formula; symmetry; functional; result
SnGe2N4; Imma; PET-OMat-S (machine-learned potential); "G_H 134.2 GPa; VRH Young's modulus 323.9 GPa; ν (Hill average) 0.207; empirical-model Hv 20.26 GPa; isotropic aggregate V_P 7.378 km/s; transverse acoustic velocity v_T in polycrystalline form 4.485 km/s"
hexagonal Sc3AuIn2Al3; P-62m; PET-OMAD-S (machine-learned potential); "G_H 46.99 GPa; VRH Young's modulus 119.2 GPa; elastic constant C11 135.2 GPa; elastic constant C12 52.12 GPa; elastic constant C13 65.38 GPa; elastic constant C33 135.1 GPa"
tetragonal Zr4RuPd; P4/mmm; SevenNet-0 (machine-learned potential); "G_H 14.01 GPa; VRH Young's modulus 40.49 GPa; elastic constant C11 159.2 GPa; elastic constant C12 129.0 GPa; elastic constant C13 105.7 GPa; elastic constant C33 131.2 GPa"
cubic La3GaO; Pm-3m; PET-OMAD-S (machine-learned potential); "G_H 21.32 GPa; VRH Young's modulus 57.67 GPa; elastic constant C11 121.1 GPa; elastic constant C12 37.34 GPa; elastic constant C44 13.07 GPa; ν (Hill average) 0.353"